Calculated properties

## Mg₂Y₂Ca in Cmcm
r²SCAN results
field gradient Vzz (Ca): 1.56 ×10²¹ V/m²
field gradient's asymmetry (Ca): 0.16
quadrupole coupling size (Ca): 1.54 MHz
highest NQR line (Ca): 0.329 MHz

## Sr₄SeS₃ in C2/m, Se self-interstitial (Seᵢ)
r2SCAN+rVV10 with HSE06 band edges results
transition level above valence band (+2/+1): 0.01 eV
transition level above valence band (+1/0): 0.39 eV
transition level above valence band (0/-2): 3.14 eV
transition level below conduction band (0/-2): 0.13 eV

## Ga₂AuMg₈ in Immm
r²SCAN results
field gradient Vzz (Au): -7.39 ×10²¹ V/m²
field gradient's asymmetry (Au): 0.63
quadrupole coupling size (Au): 97.7 MHz
highest NQR line (Au): 52.0 MHz

## IrBiTe in P2₁/c
r2SCAN+rVV10 results
field gradient Vzz (Ir): -6.10 ×10²¹ V/m²
field gradient's asymmetry (Ir): 0.75

## kieserite (MgSO₄·H₂O), vacant H site (VH)
r2SCAN with HSE06 band edges results
relaxation energy (electron capture at charge 0): 1.58 eV
mean phonon energy (electron capture at charge 0): 79 meV

## PtSe2 in Cmcm
r²SCAN results
daylight through a 10 nm film: 20 %

## Sr₆ON₂F₃ in C2/m
r²SCAN results
magnetic moment: 0.00 μB per atom

## Ru₄YLa in R3m
r²SCAN results
Curie Weiss temperature: 71 K

## NiSnOS in P-1
r²SCAN results
electrons per atom (filled shells, Ni 3d): 8.5
band centre from the valence band top (filled shells, Ni 3d): -2.48 eV
electrons per atom (filled shells, Sn 5s): 1.5
band centre from the valence band top (filled shells, Sn 5s): -5.34 eV
electrons per atom (filled shells, Sn 5p): 1.4
band centre from the valence band top (filled shells, Sn 5p): -3.47 eV

## AlInMgF₆ in P312
r²SCAN results
rms displacement along one axis at 0 K (Mg): 0.054 Å
rms displacement along one axis at 0 K (In): 0.057 Å
rms displacement along one axis at 0 K (Al): 0.049 Å
rms displacement along one axis at 0 K (F): 0.065 Å

## Sn₂Al₂Ca₂O₉ in Pbcn, Al antisite on the Sn site (AlSn), growth conditions most conducive to defect formation
r2SCAN with HSE06 band edges results
formation energy with Fermi level at valence band top (charge 0): 2.13 eV

## BiSb3Te6 in R3m, electrons
r2SCAN+SOC results
remark: The undoped crystal's own electrons and holes change the coefficient by 10 μV/K or more up to 10¹⁹ per cm³ at 300 K, up to 10¹⁹ at 600 K and up to 10²⁰ at 900 K, and the second set's often at heavier doping and lower temperature too. Those values, of which some even have their sign reversed, hang on the gap, and on giving electrons and holes the same relaxation time. r2SCAN usually makes a gap too narrow. HSE06 gives these bands a gap of 0.13 eV
Seebeck coefficient at 900 K (doping 1e+19 per cm³): 25 μV/K
Seebeck coefficient at 900 K (doping 1e+21 per cm³): -93 μV/K

## SrMgCo2Ge2 in P-3m1
r2SCAN+SOC results
magnetic anisotropy constant: 0.11 MJ/m³
magnetic anisotropy energy: 0.036 meV per magnetic atom

## Sr2AlNbO6 in Fm-3m, Al on Nb's site, in the growth that favours it most
r2SCAN with HSE06 band edges results
formation energy with Fermi level at valence band top (charge -1): 3.10 eV
formation energy with Fermi level at valence band top (charge -2): 4.31 eV

## C₄H₂KN₃O in P2₁/c, electrons
r2SCAN+SOC results
remark: The electrons are so heavy that they may hop rather than move in bands, which the calculation assumes
Seebeck coefficient at 600 K (doping 1e+18 per cm³): -763 μV/K
Seebeck coefficient at 600 K (doping 1e+19 per cm³): -564 μV/K
Seebeck coefficient at 600 K (doping 1e+20 per cm³): -365 μV/K
Seebeck coefficient at 600 K (doping 1e+21 per cm³): -161 μV/K

## SrMgP3O2N5 in P21/c, F on O's site, site 4e at 0.28 0.55 0.45, in the growth that favours it most
r2SCAN with HSE06 band edges results
formation energy with Fermi level at valence band top (charge +1): -0.80 eV

## Sr2CrO4 in Cmce
r2SCAN+U results
formation energy: -2.80 eV per atom

## Co2Ir in Cmcm, 193Ir Mössbauer spectrum
r²SCAN results
quadrupole splitting (Ir): -0.92 mm/s
field gradient Vzz (Ir): -5.34 ×10²¹ V/m²
field gradient's asymmetry (Ir): 0.87

## CoCu₂DyRa₂O₇ in Pmmm
r2SCAN+U shifted to the HSE06 gap results
remark: 4f levels left out
calculated onset above band gap: 0.59 eV
onset of direct absorption at 10 per μm: 2.46 eV
direct absorption at 589 nm: 0.089 per μm
efficiency of an ideal solar cell 0.5 μm thick by direct absorption: 12.7 %

## CuIrTi₂ in P4/mmm
r²SCAN results
field gradient Vzz (Ir): 5.93 ×10²¹ V/m²
field gradient's asymmetry (Ir): 0.00

## single-layer BiOI supported on ZrSiSe
r2SCAN+rVV10 with HSE06 band edges results
remark: this method failed a lab check: a barrier's change between two contacts, against spectra
electron barrier: 0.016 eV

## Pt₄Ni₄Fe in I4/mmm
r2SCAN+SOC results
orbital moments (spins along c, Fe): 0.068 μB
orbital moments (spins along c, Ni): 0.033 μB
orbital moments (spins along c, Pt): 0.083 μB
orbital moments (spins along a, Fe): 0.058 μB
orbital moments (spins along a, Ni): 0.018 μB
orbital moments (spins along a, Pt): 0.093 μB

## Sc₀.₇Ta₀.₃O₁.₈/Si insulator-semiconductor interface
r²SCAN results
remark: a learned potential made the glass; this method failed its lab check
insulator density: 5.198 g/cm³
insulator's optical permittivity: 4.100

## Ni₄TiP₂ in P4₂/mnm
r2SCAN+SOC results
orbital moments (spins along c, Ti): 0.006 μB

## AuPtPdNi in P4mm
r2SCAN+SOC results
magnetic anisotropy constant: -0.53 MJ/m³
magnetic anisotropy energy: -0.20 meV per magnetic atom

## DyBa₂SbO₆ in Fm3̄m, Ba antisite on the Dy site (BaDy), growth conditions most conducive to defect formation
r2SCAN with HSE06 band edges results
remark: further charges may be stable
formation energy with Fermi level in mid gap: 0.41 eV

## In₃IrY₃Ge₂ in P6̄2m
r²SCAN results
field gradient Vzz (Ir): 5.87 ×10²¹ V/m²
field gradient's asymmetry (Ir): 0.00
quadrupole coupling size (Ir): 116 MHz
highest NQR line (Ir): 57.9 MHz

## Bi₄Au₂YLa in P4mm, 197Au Mössbauer spectrum
r2SCAN+rVV10 results
quadrupole splitting (Au): -0.46 mm/s
field gradient Vzz (Au): -4.16 ×10²¹ V/m²
field gradient's asymmetry (Au): 0.43

## Th(NO₃)₂(OH)₂·2H₂O in C2/c, holes
HSE06+SOC results
remark: The holes are so heavy that they may hop rather than move in bands, which the calculation assumes
Seebeck coefficient at 600 K (doping 1e+18 per cm³): 821 μV/K
Seebeck coefficient at 600 K (doping 1e+19 per cm³): 623 μV/K
Seebeck coefficient at 600 K (doping 1e+20 per cm³): 424 μV/K
Seebeck coefficient at 600 K (doping 1e+21 per cm³): 223 μV/K

## HgMg₃O₄ in Cmmm, Li-on-Hg substitution (LiHg), chemical potentials set by the host's decomposition products
r2SCAN with HSE06 band edges results
remark: further charges may be stable; Its formation energy is below zero at every Fermi level, so either the crystal takes up this defect in bulk, or a competing phase that would limit it isn't listed
formation energy with Fermi level at valence band top (charge 0): -0.24 eV
formation energy with Fermi level at valence band top (charge -1): 0.44 eV

## NiS(112̄0) (R3m)/MgGeAs₂(110) (I4̄2d) interface
r2SCAN+rVV10 results
shortest distance across: 2.34 Å
interface dipole: 0.88 eV

## Al₂RuFe in I4/mmm
r²SCAN results
mean Bader basin volume (Fe): 14.9 Å³
mean Bader basin volume (Ru): 25.5 Å³
mean Bader basin volume (Al): 6.0 Å³